{"compound": "amorphous Ta2O5 with 4.7 OH per nm²", "system": "tricarbonyl(trimethylenemethane)ruthenium adsorbed on a full inhibitor layer of ethanol (bound by EtOH + OH* → C2H5O* + H2O; 4.7 per nm²), less one molecule per cell,, 1.27 nm² cell, gas at 10 Pa", "method": "transition-state theory on HSE06-D3(BJ)//r2SCAN+rVV10", "remark": "not checked against measurements; one patch of a glass that a learned potential made; the slab has a lower form; with estimated vibrations", "log10 of the equilibrium fractional coverage by the intact molecule, ignoring reactions (250 °C)": -7.6}
{"compound": "ordered Hf0.5Zr0.5O2", "space_group": "Pc", "system": "O–O defect pair (O(i)–O(i)), polar orthorhombic phase, Hf and Zr in alternate (001) planes, charge +1, spin 1/2, about C1 symmetry, nucleus: O with 1 O at 1.32 Å, 2 Hf at 2.15 to 2.20 Å and 1 Zr at 2.82 Å, part of the defect, 1.32 Å from the atom with the most spin", "method": "HSE06", "remark": "this charge is never the stable one", "net p spin on the atom (in its PAW sphere) [electrons]": 0.272}
{"compound": "perovskite cell of 8 SrTiO3 units with 1 of its titanium atoms replaced by cerium", "system": "stress-free, space group R3, pseudocubic axes a ≤ b ≤ c, single domain at 0 K and fixed strain", "method": "r2SCAN+rVV10 with PBEsol's Born charges and ε∞", "remark": "this method missed its lab check; the cell is polar, so this may be a frozen ferroelectric's response; omits the quantum motion that keeps real SrTiO3 non-polar", "mean static permittivity": 51.1, "static permittivity along a": 51.1, "static permittivity along b": 51.1, "static permittivity along c": 51.1}
{"compound": "perovskite superlattice with SrTiO3 and CaHfO3 layered parallel to the (111) plane", "system": "2 and 2 cation planes in turn, stress-free, space group R3, pseudocubic axes a ≤ b ≤ c", "method": "PBEsol on r2SCAN+rVV10 geometries", "remark": "not checked against measurements", "mean Born effective charge of O along a [e]": -2.83, "mean Born effective charge of O along b [e]": -2.84, "mean Born effective charge of O along c [e]": -2.84}
{"compound": "amorphous indium gallium zinc oxide with an atomic ratio of In:Ga:Zn = 2:1:1", "system": "In atom (neighbours O at 2.05, 2.14, 2.17, 2.32, 2.42 and 2.42 Å; nearest metal Zn at 3.19 Å; 2.65 Å from the defect) at interstitial H (charge +1; as a hydroxyl; nearest metals In at 2.6 Å, In at 2.7 Å, In at 2.7 Å, Zn at 2.8 Å and Ga at 3.2 Å)", "method": "HSE06 on r2SCAN geometries", "remark": "such values missed their lab check, which had only other elements; a learned potential made the glass", "quadrupole coupling C_Q of ¹¹⁵In [MHz]": -347, "field-gradient asymmetry η": 0.64}
{"compound": "C2H6 adsorbed on Si-terminated ZrSi2(021) (axes c < a < b)", "method": "detailed balance with unit sticking on optB88-vdW//rev-vdW-DF2", "remark": "the same calculation in rev-vdW-DF2 missed its lab check on binding energies", "log10 of the desorption rate constant in s⁻¹ (200 °C)": 11.4, "log10 of the desorption rate constant in s⁻¹ (300 °C)": 11.7, "log10 of the desorption rate constant in s⁻¹ (400 °C)": 11.9}
{"compound": "In-Ga-O in the amorphous phase (In:Ga at. ratio 1:1)", "system": "O atom (neighbours Ga at 1.89 Å (which has 4 O), In at 2.14 Å (6 O), Ga at 2.18 Å (5 O), In at 2.37 Å (6 O); 2.63 Å from the defect) at interstitial H (charge -1; as H on metal; nearest metals Ga at 1.8 Å, In at 2.0 Å, In at 2.7 Å, In at 3.1 Å and In at 3.4 Å)", "method": "HSE06 ΔSCF on r2SCAN geometries", "remark": "not checked against measurements; a learned potential made the glass; usually not the lowest form at this charge; includes a lasting rearrangement of the glass; without the cell's charged background, about 0.2 eV higher per unit of positive charge", "core-level O 1s binding-energy shift (relative to its element's mean in the defect-free film) [eV]": -0.29}
{"compound": "MoOF(a) → MoF(a) + O(a) on the Mo(110) surface with a preadsorbed nitrogen density of 7.1 atoms/nm²", "system": "1.12 nm² cell", "method": "r2SCAN+rVV10//rev-vdW-DF2", "remark": "the same calculation in rev-vdW-DF2 missed its lab check on clean surfaces' barriers; the barrier may be too high, as the path starts above the reactants' lowest state; the saddle has no imaginary mode on a rigid slab", "energy of the transition state less that on the clean surface, both relative to the gas [eV]": 0.30}
{"compound": "(2,4-dimethylpentadienyl)(ethylcyclopentadienyl)ruthenium adsorbed on bare W(110)", "system": "coverage 0.88 per nm², intact", "method": "rev-vdW-DF2", "remark": "the same calculation in r2SCAN+rVV10 missed its lab check; partly dissociated, with a bond stretched by over 18%", "adsorption energy (negative if bound) [eV]": -3.41}
{"compound": "polar orthorhombic ZrO2 (space group Pca2_1) with 6.25% of the cations replaced by Al and 3.12% of the anions replaced by F", "system": "stress-free, one quasi-random Zr30Al2O62F2 cell, single domain, axis 1 the long one and 3 along the polarization as counted from fluorite", "method": "r2SCAN+rVV10", "remark": "not checked against measurements", "elastic constant C44 [GPa]": 73, "elastic constant C55 [GPa]": 66, "elastic constant C66 [GPa]": 107}
{"compound": "the reaction CH2CH* → CH2C* + H* on Rh(211)", "method": "harmonic transition-state theory on optB88-vdW//rev-vdW-DF2", "remark": "the same calculation in rev-vdW-DF2 missed its lab check on barriers", "log10 of the forward rate constant in s⁻¹ (200 °C)": 9.6, "log10 of the forward rate constant in s⁻¹ (300 °C)": 10.2, "log10 of the forward rate constant in s⁻¹ (400 °C)": 10.6, "log10 of the backward rate constant in s⁻¹ (300 °C, per site at unit coverages)": 6.4}
{"compound": "amorphous indium gallium zinc oxide with an atomic ratio of In:Ga:Zn = 4:2:3", "system": "Zn atom (with a share of the trapped electrons; neighbours O at 1.94, 2.07 and 2.08 Å; nearest metal In at 2.78 Å; 2.22 Å from the defect) at an O vacancy holding one H (charge -1; as H on metal; the missing O was bonded to 2 In and 2 Zn; nearest metals In at 2.1 Å, Zn at 2.2 Å, Zn at 2.3 Å, In at 2.4 Å and In at 2.8 Å)", "method": "HSE06 on r2SCAN geometries", "remark": "such values missed their lab check; a learned potential made the glass; it may ionize in a larger cell; metals trap two of the electrons, and in HSE06 such forms are almost never as stable as charge +1", "quadrupole coupling C_Q of ⁶⁷Zn [MHz]": 13.5, "field-gradient asymmetry η": 0.80}
{"compound": "gas-phase dipolar dissociation e⁻ + RuF2(CO) → RuF2⁻ + CO⁺ + e⁻", "method": "B2GP-PLYP-D3(BJ)//ωB97X-D3(BJ)", "remark": "not checked against measurements", "thermochemical threshold energy at 0 K [eV]": 13.08}
{"compound": "Ir(NH2)⁻ + F dissociation channel of electron attachment to an isolated IrF(NH2) molecule", "method": "PBE0-D3(BJ)//ωB97X-D3(BJ)", "remark": "not checked against measurements; a ground state's spin is unsure", "thermochemical threshold energy at 0 K [eV]": 3.72}
{"compound": "NbReSi", "space_group": "Ima2", "system": "r2SCAN structure, axes c < a < b", "method": "LAK + Boltzmann transport with a constant mean free path", "remark": "the same calculation in r2SCAN missed its lab check; the mean Hall coefficient's sign depends on the scattering that is assumed", "ordinary weak-field Hall coefficient at 295 K (negative if electron-like) (field along a) [×10⁻¹⁰ m³/C]": 14.4, "ordinary weak-field Hall coefficient at 295 K (negative if electron-like) (field along b) [×10⁻¹⁰ m³/C]": -7.92, "ordinary weak-field Hall coefficient at 295 K (negative if electron-like) (field along c) [×10⁻¹⁰ m³/C]": 5.39, "ordinary weak-field Hall coefficient at 295 K (negative if electron-like) (averaged over directions) [×10⁻¹⁰ m³/C]": 3.95}
{"compound": "unsupported 5-cation-layer slab model of the rutile (P42/mnm) SnO2 (110) surface", "system": "bare", "method": "LDA on r2SCAN+rVV10 geometries", "remark": "not checked against measurements", "surface energy (mean of both faces) [J/m²]": 1.4, "energy relative to the bulk rutile (P42/mnm) phase [meV per cation]": 370.5, "magnitude of the difference between its faces' vacuum levels [eV]": 0.00}
{"compound": "the gas-phase reaction Si(CH3)3(OCH3) + Si(OH)2(OSiH3)2 → Si(CH3)3(OSi(OH)(OSiH3)2) + CH3OH", "system": "second reactant: a molecular model of a geminal silanol; surface modeled: silica", "method": "PBE0-D3(BJ)//ωB97X-D3(BJ)", "remark": "not checked against measurements", "reaction enthalpy at 298 K [kJ/mol]": -26.4}
{"compound": "gas-phase reaction Hf(NMe2) → Hf + NMe2", "method": "a collision-limit estimate on ωB97M(2)//PBE0-D3(BJ)", "remark": "not checked against measurements; spin-orbit coupling is treated only roughly", "log10 of an upper bound on the high-pressure rate constant in s⁻¹ (200 °C)": -22.3, "log10 of an upper bound on the high-pressure rate constant in s⁻¹ (300 °C)": -15.5, "log10 of an upper bound on the high-pressure rate constant in s⁻¹ (400 °C)": -10.8}
{"compound": "Al7BN8", "space_group": "Cm", "system": "Y on Al's site, an ordered alloy, on the 4b site with 4 N neighbours at a mean 1.90 Å", "method": "r2SCAN", "distance from the Y atom to its nearest neighbour, N (charge +3) [Å]": 2.14, "displacement of the Y atom from the lattice site (charge +3) [Å]": 0.34, "distance from the Y atom to its nearest neighbour, N (charge +2) [Å]": 2.14, "displacement of the Y atom from the lattice site (charge +2) [Å]": 0.33, "distance from the Y atom to its nearest neighbour, N (charge 0) [Å]": 2.13, "displacement of the Y atom from the lattice site (charge 0) [Å]": 0.08}
{"compound": "amorphous InGaZnO4 generated with a cooling rate of 270 K/ps", "system": "O atom (bonded to 2 In and 1 Ga; 3.42 Å from the defect) at an O vacancy (charge 0; the missing O was bonded to 1 In, 1 Ga and 1 Zn; nearest metals Ga at 1.6 Å, In at 2.4 Å, Zn at 2.5 Å, Zn at 2.8 Å and In at 3.0 Å)", "method": "r2SCAN", "remark": "not checked against measurements; a learned potential made the glass; it may ionize in a larger cell; with the core hole its sign may differ", "initial-state O 1s binding-energy shift (relative to its element's mean in the defect-free film) [eV]": -0.30, "initial-state O 1s binding-energy shift (relative to the same atom without the defect) [eV]": 0.17}
{"compound": "gas-phase electron-impact dissociative ionization e + ZrF2Cl2 → ZrFCl2⁺ + F + 2e", "method": "ωB97M-V//ωB97X-D3(BJ)", "remark": "not checked against measurements", "thermochemical threshold energy at 0 K [eV]": 14.45}
{"compound": "bare, unpassivated (100) TiN", "system": "surface Ti atom (bonded to 5 N, and to N of the adsorbate; level with the adsorbate-free surface's top heavy atom; one of 3 alike) beside adsorbed atomic N, coverage 0.86 per nm²", "method": "r2SCAN on r2SCAN+rVV10 geometries", "remark": "a bond of the surface opens", "Bader charge of Ti (ground state) [e]": 1.86, "Bader charge of Ti (with the core hole, counting its charge) [e]": 1.49, "range of the initial-state Ti 2p3/2 shifts over the like atoms (highest less lowest) [eV]": 0.18}
{"compound": "the aqueous reaction HCl + Ti(OH)3(OTiF(OH)2) → TiFCl(OH)2 + Ti(OH)4", "system": "undissociated molecules at 1 mol/L in pure water, no explicit solvent", "method": "ωB97M-V/C-PCM//B3LYP-D4", "remark": "checked against only a few measurements", "Gibbs energy of reaction at 25 °C [kJ/mol]": -13.6}
{"compound": "bare, unpassivated (110) RuAl", "system": "surface Ru atom (bonded to 6 Al and 4 Ru, and to Si and I of the adsorbate; 0.3 Å above the adsorbate-free surface's top heavy atom) beside reacted SiI4 (split into ISi (on Ru) and 3 × I (on Ru)), coverage 1.00 per nm²", "method": "r2SCAN on r2SCAN+rVV10 geometries", "remark": "other products may be lower", "Bader charge of Ru (ground state) [e]": -1.67, "Bader charge of Ru (with the core hole, counting its charge) [e]": -1.53}
{"compound": "gas-phase electron-impact dissociative ionization e + MoOBr2 → MoBr2⁺ + O + 2e", "method": "ωB97M-V//ωB97X-D3(BJ)", "remark": "not checked against measurements", "thermochemical threshold energy at 0 K [eV]": 15.04}
{"compound": "short-circuited ZrB2(0001)/ZrO2(001)/ZrB2(0001) capacitor with a polar Pca2_1 film and B-terminated electrodes", "system": "8 cation planes thick, AlB2-type ZrB2 strained to fit the film, abrupt single-domain model, polarization counted from cubic fluorite, at the interface that the polarization points away from", "method": "r2SCAN+rVV10", "remark": "not checked against measurements", "areal density of contacts from the film's O to the electrode's B [per nm²]": 15.0, "shortest length of contacts from the film's O to the electrode's B [Å]": 1.48, "mean length of contacts from the film's O to the electrode's B [Å]": 1.52, "areal density of contacts from the film's Zr to the electrode's B [per nm²]": 25.0, "shortest length of contacts from the film's Zr to the electrode's B [Å]": 2.44, "mean length of contacts from the film's Zr to the electrode's B [Å]": 2.82}
{"compound": "alpha-cristobalite SiO2 (101) surface carrying 4.9 × 10¹⁴ single silanols/cm²", "system": "band of the Si-O stretch of O bonded to Hf and Si (mixed with the Hf-O stretch of O bonded to Hf and Si; motion of the slab's own bonds; one mode per cell) at the reacting site before the step O-Hf(C5H5)(NMe2)2* → O-HfH(C5H5)(NMe2)* + MeN=CH2 (earlier: HfCp(NMe2)3 binds at O-H and loses NMe2 as HNMe2), 1.6 nm² cell", "method": "PBEsol", "mean length of the stretching bonds [Å]": 1.612}
{"compound": "unsupported 6-cation-layer slab model of the rutile (P42/mnm) TiO2 (100) surface", "system": "at -2% biaxial strain, bare", "method": "r2SCAN+rVV10", "remark": "this method missed its lab check", "change from the bulk in the spacing between cation layers 1 and 2 (counted from the surface, mean of both faces) [%]": -3.5, "change from the bulk in the spacing between cation layers 2 and 3 (counted from the surface, mean of both faces) [%]": 2.2, "change from the bulk in the spacing between cation layers 3 and 4 (counted from the surface, mean of both faces) [%]": -1.4}
{"compound": "In-Zn-O in the amorphous phase (In:Zn at. ratio 1:5)", "system": "In atom (bonded to 5 O; 2.84 Å from the defect) at interstitial H (charge -1; as H on metal; nearest metals Zn at 1.6 Å, Zn at 1.7 Å, Zn at 2.7 Å, Zn at 2.8 Å and In at 2.8 Å)", "method": "r2SCAN", "remark": "such values missed their lab check, which had only other elements; a learned potential made the glass; usually not the lowest form at this charge", "quadrupole coupling C_Q of ¹¹⁵In [MHz]": -115, "field-gradient asymmetry η": 0.68}
{"compound": "Σ7 (41-50) twin boundary in WC-type TaN", "method": "r2SCAN", "remark": "not checked against measurements; a lower structure may exist", "grain boundary energy [J/m²]": 2.316, "excess volume per area [Å]": 0.27}
{"compound": "Al3Ru2", "space_group": "I4/mmm", "system": "Ru on Al's site paired with one Al vacancy", "method": "PBEsol", "remark": "the same calculation in r2SCAN missed its lab check on diffusion in compounds; its lowest form is Ru vacancy plus 2 × Ru on Al's site; uses lower magnetic states in which it wasn't relaxed", "migration barrier (in the basal plane) [eV]": 1.18, "activation energy of diffusion, formation plus migration (in the basal plane, stoichiometric crystal at 300 °C) [eV]": 4.50, "migration barrier counted from the lowest metastable state on its path (in the basal plane) [eV]": 0.83, "saddle-point energy relative to the unreconstructed defect (in the basal plane) [eV]": 0.77}
{"compound": "gaseous CoH2F", "system": "name: fluorodihydridocobalt", "method": "ωB97X-D3(BJ)", "remark": "a ground state's spin is unsure; a species has a lower, rearranged form", "Co-H distance (center to ligand) [Å]": 1.423, "Co-F distance [Å]": 1.700, "F-Co-H angle [degrees]": 106, "H-Co-H angle [degrees]": 80}